With r2SCAN on HSE06 geometries, we obtain for an As-on-Al substitution in AlN (aluminium nitride) (charge +1, spin 1/2, about Cs symmetry, nucleus: N with 1 As at 1.92 Å and 3 Al at 1.93 to 1.95 Å, 3.19 Å from the atom with the most spin) (remark: this charge is never the stable one) a quadrupolar coupling constant CQ for nitrogen-14 of 2.63 MHz and a Voronoi spin population of the atom of 0.078 electrons.
With LAK on r2SCAN geometries, we obtain for an O atom (bonded to 3 In and 1 Zn at 2.13 to 2.16 Å) in amorphous InZnO_x (In/Zn = 5/1) (defect-free, quenched sample 2) (remark: such values missed their lab check; a learned potential made the glass) a ¹⁷O NMR quadrupolar coupling parameter C_Q of 2.23 MHz.
Calculations on an O atom (bonded to 1 In and 2 Ga; 2.44 Å from the defect) at interstitial H (charge +1; as a hydroxyl; nearest metals Ga at 2.5 Å, Zn at 2.5 Å, In at 3.0 Å, Ga at 3.4 Å and In at 3.4 Å) in a-InGaZnO (In:Ga:Zn = 1:4:1) with HSE06 on r2SCAN geometries (remark: such values missed their lab check; a learned potential made the glass) yield a ¹⁷O NMR quadrupolar coupling parameter C_Q of 5.32 MHz.
Calculations on F on O's site in amorphous In-Ga oxide (In:Ga = 1:5) (at an O site originally bonded to Ga at 1.84 Å, Ga at 1.84 Å, Ga at 1.92 Å) with DD-PBE0 (remark: a learned potential made the glass; not checked against measurements; one site in one model) yield a transition level (+1/-1) below Ec of 0.27 eV.
With HSE06 on r2SCAN geometries, we obtain for Ca_Cd at the (0001) I2 stacking fault in hexagonal CdS (cadmium monosulfide) (space group P63mc) (charge 0) (remark: not checked against measurements) an E_seg at the site nearest the fault plane, negative for binding of 0.028 eV and a ΔE_seg (most favorable site near the fault, negative = segregation favored) of 0.010 eV.
Calculations on the gas-phase reaction SiH3OC(CF3)(CHC(CF3)(O)) → SiH2OC(CF3)(CHC(CF3)(O)) + H with PBE0-D3(BJ) yield a 298 K enthalpy of reaction of 150.9 kJ/mol and a reaction entropy ΔS at T = 298 K and p = 1 bar of 93 J/(mol K).
Calculations on an O atom (bonded to 2 In and 1 Ga; 3.07 Å from the defect) at an O vacancy (charge 0; the missing O was bonded to 1 In, 1 Ga and 1 Zn; nearest metals In at 1.6 Å, Ga at 1.7 Å, Zn at 2.2 Å, Zn at 3.0 Å and Ga at 3.6 Å) in InGaZnO4 in the amorphous phase with LAK on r2SCAN geometries (remark: such values missed their lab check; a learned potential made the glass) yield a ¹⁷O NMR quadrupolar coupling parameter C_Q of 4.51 MHz.
Calculations on the reaction CH4(g) → CH3* + H* (dissociative adsorption; CH3 goes to the Ga adatom and H to the N rest atom) at an adatom and the nearest rest atom (bare Ga and bare N) on clean GaN(000-1)-(2×2) with Ga adatoms (1.05 nm² cell) with r2SCAN+rVV10 yield a zero-point correction to Ea from the adsorbed state of -0.13 eV, a ΔE_ZPE of the TS with respect to the separated reactants of -0.10 eV, a ZPE correction to the adsorption energy of the unreacted adsorbed state of 0.03 eV and a ZPE contribution to the overall reaction energy, from the separated reactants to the product of 0.08 eV.